With DFT-HSE06, we obtain for N-decorated O vacancy near the interface of amorphous HfO<sub>2</sub> on amorphous In<sub>2</sub>O<sub>3</sub> (1.0 Å deep in a-HfO<sub>2</sub>, measured from interface 1) (remark: one site in one model; this method missed its lab check) an isotropic N-14 hyperfine coupling of the atom with the most spin (charge state +2) of 26.3 MHz.
Calculations on N-decorated O vacancy near the interface of amorphous HfO<sub>2</sub> on amorphous InGa<sub>3</sub>Zn<sub>2</sub>O<sub>8</sub> (0.2 Å deep in a-HfO<sub>2</sub>, measured from interface 1) with DFT-HSE06 (remark: one site in one model; the passivant doesn't stay bonded at the defect; this method missed its lab check) yield an isotropic N-14 hyperfine coupling of the atom with the most spin (charge state +4) of 22.6 MHz.